Calculated properties

Ba2Sn3O8 [C2/m, monoclinic]
functional: Boltzmann equation in r²SCAN
ratio of coherence conductivity κ_c to total lattice thermal conductivity κ_L at 300 K (BTE with the r2SCAN functional): 3.40 %
κ_L,max/κ_L,min (r2SCAN, 300 K): 1.6
smallest principal value of the lattice thermal conductivity tensor at 300 K calculated with the r²SCAN functional: 5.12 W/m-K
r2SCAN average phonon linewidth-to-frequency ratio at 300 K: 1.7 %
orientation-averaged phonon thermal conductivity at 300 K from r²SCAN Boltzmann transport calculations: 6.56 W/m-K

Ni3PdSi4 [Pm, monoclinic]
functional: r²SCAN
electrical resistivity at 300 K: 13 μΩ-cm

KInThCl6 [P-6, hexagonal]
functional: r²SCAN+rVV10
density ρ: 4.22 g/cc
signed distance to the hull of all other phases (positive above): 9 meV/atom
atomisation energy per atom: 4.15 eV per atom

Sr5La19Bi3S29 [P1]
functional: r²SCAN
signed distance to the hull of all other phases (positive above): 35 meV/atom

Ca2Sc2N3 [R-3m]
functional: r²SCAN
calculated E_gap: 0.0 eV

W3N2 [R-3m], (0001) surface
functional: r²SCAN
specific surface energy: 2.4 J m⁻²

Cd2Si3Se4S4 [P-4, tetragonal]
functional: HISS
band gap calculated with HISS: 3.87 eV
offset of the lowest direct gap above the band gap calculated with HISS: 0.00 eV

(NO)(PF6) [P1]
functional: BSE on r²SCAN
X-ray linear dichroism (XLD) at the nitrogen K edge: 25.88 Mb
energy of the first N K-edge peak below the conduction band minimum (BSE): 8.8 eV

WReB [Ima2, orthorhombic]
functional: r²SCAN
total magnetic moment per atom: 0.0 Bohr magnetons per atom

Al4Si3O12 [I4_122, tetragonal]
functional: HSE06
calculated E_gap: 6.7 eV

Y4BS3 (1 0 0) [Cmmm, orthorhombic]
functional: PBEsol
specific surface energy: 0.9 J m⁻²

ZnAl2S4 [I-4]
functional: r²SCAN
compression modulus: 52 GPa

WOs2Al3Ge2 (1 1 0) [P4/mmm, tetragonal]
functional: r²SCAN
specific surface energy: 2.0 J m⁻²

LiInSi [F-43m, cubic]
functional: r²SCAN+rVV10
mean atomic volume: 20 Å³/atom

FeCoNi2 [I4/mmm, tetragonal]
functional: r²SCAN
shear modulus: 83 GPa
modulus of elasticity in tension: 219 GPa

La3CI6 [P-1, triclinic]
functional: HSE06
calculated E_gap: 1.2 eV

Ti3Se4 (11-20) [P6_3/m, hexagonal]
functional: PBEsol
specific surface energy: 0.8 J m⁻²

NbMo2C2 [R-3m, rhombohedral], spin-orbit: if heavy
functional: anisotropic Eliashberg theory in r²SCAN
superconducting transition temperature from anisotropic Eliashberg theory in r2SCAN, including any correction for spin-orbit coupling: 9.1 K

Hg2In4O2S5Cl2 [Pm, monoclinic], gap: HSE06, wavelength: 193, period: 100, width: 30, height: 150
functional: an index that was given by hand
remark: with an index that was given by hand
wire-grid polarizer extinction ratio at 193 nm: 49.6 dB
transmittance of the wire-grid polariser at a wavelength of 193 nm: 28 %
Re(ñ) of the film at 193 nm: 2.19
film extinction coefficient at 193 nm: 1.14

Sr2La3Nb3O14 [C2, monoclinic]
functional: HSE06
calculated E_gap: 4.8 eV

Ti4NbCN4 [R3m, rhombohedral]
functional: PBEsol
calculated E_gap: 0.0 eV

TlLaSe2 [R-3m, rhombohedral]
functional: HSE06
calculated minimum vertical gap between the valence and conduction bands: 2.68 eV

Cs2SnI6 (dicesium tin hexaiodide) [Fm-3m, cubic]
functional: r²SCAN+rVV10
ΔE_f: -1.1 eV per atom

OsPtP4 [P21/c]
functional: r²SCAN
shear modulus: 111 GPa
modulus of elasticity in tension: 278 GPa